DFT results

OH-terminated amorphous SiO2 (4.1 OH nm⁻²), C atom (in C6H20AlN3; bonded to 3 H and N; C-N 1.49 Å; one of 4 alike) of reacted Al(NMe2)3 (turned into C6H20AlN3 (with H2 from the slab, on O)), coverage 0.69 per nm²
functional: r2SCAN+rVV10
remark: one small patch, and a learned potential made the glass; the surface is metastable, as it has a lower form; other products may be lower
bond length C-H: 1.09 Å
height above the adsorbate-free surface's top heavy atom: -0.9 Å

OH-terminated amorphous InGaZnO4 (6.9 OH nm⁻²), C atom (in C3H8AlO2; bonded to 3 H and C; one of 2 alike) of the adsorbed product of the step O-AlMe(OiPr)* + H2O → O-Al(OH)(OiPr)* + CH4 (earlier: AlMe2(OiPr) monomer binds at O-H and loses Me as CH4), coverage 0.86 per nm²
functional: r2SCAN+rVV10
remark: one small patch, and a learned potential made the glass; the surface is metastable, as it has a lower form; the product may have lower forms
bond length C-H: 1.09 Å
bond length C-C: 1.51 Å
height above the adsorbate-free surface's top heavy atom: 2.0 Å